{"compound": "WMoS2Se2", "space_group": "P-6m2", "system": "(0001) biaxial strain, ε = -3%", "method": "PET-OMAD-S+D3(BJ) (machine-learned potential)", "mean atomic volume [Å³/atom]": 17}